Calculated properties

Calculations on an O atom (bonded to 1 In, 1 Ga and 1 Zn; to 2 In, 1 Ga and 1 Zn without the defect; 2.57 Å from the defect) at an O vacancy holding one H (charge -1; as H on metal; the missing O was bonded to 3 In and 1 Ga; nearest metals Ga at 2.0 Å, Ga at 2.2 Å, In at 2.3 Å, In at 2.3 Å and In at 2.9 Å) in a-InGaZnO₄ with r2SCAN meta-GGA (remark: such values missed their lab check; a learned potential made the glass; metals trap two of the electrons, and in HSE06 such forms are almost never as stable as charge +1; includes a lasting rearrangement of the glass) yield a ¹⁷O C_Q of 5.09 MHz and an asymmetry parameter of the nuclear quadrupole interaction of 0.41.

With r2SCAN molecular dynamics, we obtain for the recoil ejection of H from the surface of α-cristobalite SiO2(101) with 4.9 Si-H per nm² (4.518 eV H recoil perpendicular to and away from the surface, outermost site, 1 H–Si surface bond, cell area 1.63 nm², 0 K, one run) a vertical rise Δz of H at 1.93 fs of 0.53 angstrom, a vertical rise Δz of H at 4.42 fs of 1.05 angstrom, a vertical rise Δz of H at 8.16 fs of 1.56 angstrom and a vertical rise Δz of H at 13.55 fs of 2.06 angstrom.